Compound  Space group  System  Functional  Remark  Result
VHfS₂Se₂  -  ultrathin sheet  MACE-MPA-0 (machine-learned potential)  -  formation energy -1.07 eV/atom
Ta₂O₅ (tantalum oxide)  Cmmm  under uniaxial strain of +2% in the [010] direction, other dimensions fixed  CHGNet 0.3.0 (machine-learned potential)  without LO-TO splitting  highest zone-center phonon 765 cm-1
MgZn₇Te₈ (magnesium zinc telluride)  Pm  -  HSE06@PBE  -  theoretical band gap 2.22 eV
Ni2GaPO6  Cmcm  -  PBE+U  -  volume 12.4 Å³/atom
Sn₂SSe  -  ultrathin sheet, -1.2% uniaxial strain along the shortest lattice vector  HSE06@PBE  -  theoretical band gap 1.20 eV
Co-Pd compound Co₅Pd  Cm  ferromagnetic  r2SCAN meta-GGA  doubtful: it includes the strain energy of another functional's geometry  formation energy 0.05 eV/atom
Hf₄S₇Se  R3m  -  BLYP  -  hole mass (harmonic mean over directions) 0.561 m_e
1T-GeSe₂  -  lattice fixed to that of SnSe₂  DFT (PBE)  -  mean Fermi velocity 3.325 10⁵ m/s
YSb3Te6  Cm  on the lattice of BiSb3Te6  PBE+D3(BJ)  -  mean distance to the nearest neighbour 3.023 Å; mean distance from the Y site to its 6 nearest neighbours 3.063 Å
L12 Ir₃Ta  -  biaxial ε_∥ = +0.75%, (001) plane  DFT-LDA  -  theoretical band gap 0.00 eV
YMn2O4  C2/c  +1% biaxial strain in the (001) plane  DFT (PBE)  not the ground state  longest distance from Y to its first shell of neighbours 2.276 Å; strain normal to the (001) plane -1.192 %
Fe5Mn  P-3m1  -  MACE-MPA-0 (machine-learned potential)  -  lowest optical phonon at the zone centre (negative if imaginary) 59.28 cm⁻¹